Q: What does DFT-r2SCAN give for an isolated [2-1-10] wire in vacuum, 0.74 nm in diameter, of Re in P6<sub>3</sub>/mmc (8-atom repeat unit, axial transport at 300 K, atomic-sphere projection) (remark: partly reconstructed from the ideal cut)?
A: The ballistic conductance projected onto the under-coordinated atoms, normalised to the total is 93.0 %.

Q: What does DFT-r2SCAN give for a free-standing 1.06 nm thick (01-12) film of Pt2Al3 in P-3m1 (15 atomic layers, 300 K, current along [2-1-10], by projection on atomic spheres)?
A: The fraction of the ballistic conductance carried by layer 7 from the top (Al) is 1.2 % and the G<sub>layer</sub>/G<sub>total</sub> (ballistic, layer 8 from the top, Al/Pt) is 15.4 %.

Q: What does DFT-r2SCAN give for a free-standing 0.68 nm thick (112) film of NbAs in I41md (6 atomic layers, unlike faces with the top one Nb-terminated, with 3.2 F atoms/nm² adsorbed in an ordered layer on the top face, 300 K, current along [1-10], by projection on atomic spheres) (remark: magnetic here, unlike the bulk, perhaps spuriously; functionals differ widely on its moments; very sensitive to the Fermi level)?
A: The fraction of the ballistic conductance carried by layer 6 from the top (As) is 1.7 %.

Q: What does DFT-r2SCAN give for an unsupported 1.18-nm-thick nanosheet with (111) faces, made of Mo in Im-3m (13 layers of atoms, upper face decorated with ordered chlorine adatoms (5.8 nm⁻²), J ∥ [10-1], T = 300 K, decomposed by projected weight in spheres around the atoms)?
A: The ballistic conductance fraction on the Cl adatoms is 0.8 %, the fraction of the ballistic conductance carried by layer 1 from the top is 10.3 %, the fraction of the ballistic conductance carried by layer 2 from the top is 3.8 %, the fraction of the ballistic conductance carried by layer 3 from the top is 8.1 %, the fraction of the ballistic conductance carried by layer 4 from the top is 4.8 % and the fraction of the ballistic conductance carried by layer 5 from the top is 8.1 %.

Task: estimate the DFT-r2SCAN result for an unsupported 0.64-nm-thick nanosheet with (11-20) faces, made of Al<sub>3</sub>Ir in P6<sub>3</sub>/mmc (3-layer slab at 300 K, current in the [1-100] direction, from site projections within atomic spheres).
Answer: G<sub>layer</sub>/G<sub>total</sub> (ballistic, layer 1 from the top, Al/Ir) 35.8 % and G<sub>layer</sub>/G<sub>total</sub> (ballistic, layer 2 from the top, Al/Ir) 28.4 %

Task: estimate the DFT-r2SCAN result for an unsupported 0.95-nm-thick nanosheet with (110) faces, made of ScAl in Pm-3m (4-layer slab at 300 K, current in the [001] direction, from site projections within atomic spheres).
Answer: G<sub>layer</sub>/G<sub>total</sub> (ballistic, layer 1 from the top, Al/Sc) 25.8 %, G<sub>layer</sub>/G<sub>total</sub> (ballistic, layer 2 from the top, Al/Sc) 24.3 %, G<sub>layer</sub>/G<sub>total</sub> (ballistic, layer 3 from the top, Al/Sc) 24.2 % and G<sub>layer</sub>/G<sub>total</sub> (ballistic, layer 4 from the top, Al/Sc) 25.7 %

Q: What does DFT-r2SCAN give for an isolated [110] wire in vacuum, 1.18 nm in diameter, of OsSi in Pm-3m (36 atoms/cell, cell formula Os<sub>18</sub>Si<sub>18</sub>, 300 K, I ∥ wire axis, site-projected within atomic spheres) (remark: magnetic here, unlike the bulk, perhaps spuriously; functionals differ widely on its moments; its moments gain little, and may vanish with more k-points)?
A: The ballistic conductance projected onto the under-coordinated atoms, normalised to the total is 84.0 %.

Task: estimate the DFT-r2SCAN result for an unsupported 0.66-nm-thick nanosheet with (112) faces, made of NbP in I4<sub>1</sub>md ([1-10] transport at 300 K, asymmetrically terminated film of 6 atomic planes, Nb-terminated top side decorated with ordered F adatoms at an areal density of 3.4 nm⁻², using atomic-sphere projection weights) (remark: magnetic here, unlike the bulk, perhaps spuriously; functionals differ widely on its moments; another spin state competes).
Answer: fraction of the ballistic conductance carried by layer 6 from the top (P) 2.8 %

Task: estimate the DFT-r2SCAN result for an unsupported 3.07-nm-thick nanosheet with (111) faces, made of Al<sub>3</sub>Sc in Pm-3m (13 layers of atoms, upper face decorated with ordered fluorine adatoms (3.5 nm⁻²), J ∥ [10-1], T = 300 K, decomposed by projected weight in spheres around the atoms).
Answer: G<sub>layer</sub>/G<sub>total</sub> (ballistic, layer 6 from the top, Al/Sc) 8.3 %, G<sub>layer</sub>/G<sub>total</sub> (ballistic, layer 7 from the top, Al/Sc) 7.9 %, G<sub>layer</sub>/G<sub>total</sub> (ballistic, layer 8 from the top, Al/Sc) 7.4 %, G<sub>layer</sub>/G<sub>total</sub> (ballistic, layer 9 from the top, Al/Sc) 7.4 %, G<sub>layer</sub>/G<sub>total</sub> (ballistic, layer 10 from the top, Al/Sc) 6.3 % and G<sub>layer</sub>/G<sub>total</sub> (ballistic, layer 11 from the top, Al/Sc) 6.1 %

Q: What does DFT-r2SCAN give for an unsupported 1.24-nm-thick nanosheet with (010) faces, made of TiSi<sub>2</sub> in Fddd (shortest axis a, longest axis c, slab of 18 atomic planes terminated by Si on both sides, cut 0.72 Å above the next Ti plane, top face carrying an ordered Cl layer at 4.9 atoms nm⁻², at 300 K with current in the [100] direction, resolved by projection onto atom-centred spheres)?
A: The fraction of the ballistic conductance carried by layer 6 from the top (Si) is 1.4 %, the fraction of the ballistic conductance carried by layer 7 from the top (Si) is 1.2 %, the fraction of the ballistic conductance carried by layer 8 from the top (Ti) is 11.5 %, the fraction of the ballistic conductance carried by layer 9 from the top (Si) is 1.4 %, the fraction of the ballistic conductance carried by layer 10 from the top (Si) is 1.4 % and the fraction of the ballistic conductance carried by layer 11 from the top (Ti) is 13.5 %.

Task: estimate the DFT-r2SCAN result for an unsupported 0.62-nm-thick nanosheet with (110) faces, made of CoSi in P2<sub>1</sub>3 (N = 12 layers, Si-terminated both sides, cleaved 0.58 Å above the next mixed Co/Si layer, Cl coverage 3.7 atoms/nm² (ordered, top face only), T = 300 K, current ∥ [001], resolved by projection on atomic spheres) (remark: magnetic here, unlike the bulk, perhaps spuriously; functionals differ widely on its moments; very sensitive to the Fermi level).
Answer: fraction of the ballistic conductance carried by layer 12 from the top (Si) 1.7 %

Q: What does DFT-r2SCAN give for an unsupported 3.1-nm-thick nanosheet with (110) faces, made of PtAl in P2<sub>1</sub>3 (thickness 54 atomic layers, aluminum outermost on each face, cut 0.65 Å above the subsurface Al/Pt layer, 300 K, current flow in the [001] direction, resolved by atomic-sphere projection)?
A: The fraction of the ballistic conductance carried by layer 25 from the top (Al) is 0.2 %, the G<sub>layer</sub>/G<sub>total</sub> (ballistic, layer 26 from the top, Al/Pt) is 1.9 %, the fraction of the ballistic conductance carried by layer 27 from the top (Pt) is 1.7 %, the fraction of the ballistic conductance carried by layer 28 from the top (Pt) is 1.7 %, the G<sub>layer</sub>/G<sub>total</sub> (ballistic, layer 29 from the top, Al/Pt) is 1.9 % and the fraction of the ballistic conductance carried by layer 30 from the top (Al) is 0.2 %.

Task: estimate the DFT-r2SCAN result for an unsupported 1.88-nm-thick nanosheet with (101) faces, made of Al<sub>3</sub>Hf in I4/mmm (D022, 21 layers thick, both faces Al-terminated, termination plane 0.90 Å over the next Al layer, T = 300 K, conduction along [010], decomposed within atom-centred spheres) (remark: partly reconstructed from the ideal cut).
Answer: fraction of the ballistic conductance carried by layer 1 from the top (Al) 3.3 %, fraction of the ballistic conductance carried by layer 2 from the top (Al) 1.4 %, fraction of the ballistic conductance carried by layer 3 from the top (Hf) 14.5 %, fraction of the ballistic conductance carried by layer 4 from the top (Al) 1.6 %, fraction of the ballistic conductance carried by layer 5 from the top (Al) 1.8 % and fraction of the ballistic conductance carried by layer 6 from the top (Al) 1.2 %

Q: What does DFT-r2SCAN give for a free-standing 1.28 nm thick (100) film of NiSi in Pnma (20 atomic layers, both faces Si-terminated and cut 0.87 Å above the next Ni layer, with 5.4 F atoms/nm² adsorbed in an ordered layer on the top face, 300 K, current along [010], by projection on atomic spheres)?
A: The fraction of the ballistic conductance carried by layer 18 from the top (Ni) is 9.0 %, the fraction of the ballistic conductance carried by layer 19 from the top (Ni) is 12.5 % and the fraction of the ballistic conductance carried by layer 20 from the top (Si) is 3.0 %.

Task: estimate the DFT-r2SCAN result for an unsupported 1.07-nm-thick nanosheet with (100) faces, made of Cu in Fm-3m (6 layers of atoms, upper face decorated with ordered nitrogen adatoms (7.8 nm⁻²), J ∥ [011], T = 300 K, decomposed by projected weight in spheres around the atoms) (remark: the adsorbed layer is unstable against desorbing as molecules).
Answer: fraction of the ballistic conductance carried by layer 6 from the top 16.9 %

Task: estimate the DFT-r2SCAN result for an unsupported 3.04-nm-thick nanosheet with (112) faces, made of TaP in I4<sub>1</sub>md (28 atomic planes, asymmetric terminations, upper face ending in Ta, 300 K, conduction in the [1-10] direction, site-projected within atomic spheres) (remark: magnetic here, unlike the bulk, perhaps spuriously; functionals differ widely on its moments).
Answer: fraction of the ballistic conductance carried by layer 13 from the top (Ta) 2.5 %, fraction of the ballistic conductance carried by layer 14 from the top (P) 0.1 %, fraction of the ballistic conductance carried by layer 15 from the top (Ta) 2.4 %, fraction of the ballistic conductance carried by layer 16 from the top (P) 0.1 %, fraction of the ballistic conductance carried by layer 17 from the top (Ta) 2.7 % and fraction of the ballistic conductance carried by layer 18 from the top (P) 0.2 %